First-principles data

According to LAK on r2SCAN geometries, a Ga atom (bonded to 5 O; 3.28 Å from the defect) at an O vacancy holding one H (charge -1; as H on metal; the missing O was bonded to 3 In and 1 Zn; nearest metals Zn at 1.5 Å, Zn at 1.7 Å, Zn at 1.8 Å, Zn at 2.4 Å and Zn at 3.2 Å) in amorphous-phase InGaZnO4 (remark: such values missed their lab check; a learned potential made the glass; metals trap two of the electrons, and in HSE06 such forms are almost never as stable as charge +1; includes a lasting rearrangement of the glass) has a ⁷¹Ga quadrupole coupling C_Q (eQV_zz/h) of -19.3 MHz.

According to r2SCAN with semicore states, a Ga atom (bonded to 4 O at 1.81 to 1.86 Å) in In-Ga-Zn oxide (amorphous, 1:4:1 metal atomic ratio) (defect-free, quenched sample 1) (remark: such values missed their lab check; a learned potential made the glass) has a ⁷¹Ga quadrupole coupling C_Q (eQV_zz/h) of 20.5 MHz.

According to HSE06 on r2SCAN geometries, a Ga atom (bonded to 4 O; to 5 O without the defect; 2.31 Å from the defect) at an O vacancy holding one H (charge -1; as H on metal; the missing O was bonded to 3 Ga; nearest metals Ga at 1.4 Å, Zn at 2.0 Å, Ga at 2.3 Å, Zn at 3.0 Å and Ga at 3.2 Å) in In-Ga-Zn oxide (amorphous, 1:2:1 metal atomic ratio) (remark: such values missed their lab check; a learned potential made the glass; metals trap two of the electrons, and in HSE06 such forms are almost never as stable as charge +1) has a ⁷¹Ga quadrupole coupling C_Q (eQV_zz/h) of -28.9 MHz.

At the HSE06 on r2SCAN geometries level, a Ga atom (bonded to 4 O at 1.83 to 1.86 Å) (the highest in coupling of 3 such) in amorphous In-Ga-O with In:Ga = 1:5 (defect-free, quenched sample 2) (remark: such values missed their lab check; a learned potential made the glass) shows a ⁷¹Ga quadrupole coupling C_Q (eQV_zz/h) of 22.1 MHz.